At the PBE+D3(BJ) level, a freestanding sheet of ZrHf₂Se₆ (C2/m) (number of layers: 3) shows a calculated energy gap of 0.30 eV.

At the GLLB-SC level, the (11-20) facet of ordered Cd₀.₅Zn₀.₅Te (P3m1) (t_film = 4.5 Å) shows a calculated energy gap of 3.99 eV.

According to DFT (r2SCAN), the (101) surface of Y2BiO2 (I4/mmm) (11.1 Å film) has a calculated energy gap of 0.00 eV. Measurements on bulk Y2BiO2 (I4/mmm) find a band gap of 0 eV (a metal, no gap).

At the DFT (PBEsol) level, the (101) facet of defect stannite Ga₂ZnS₄ (t_film = 13.9 Å) shows a calculated energy gap of 1.94 eV.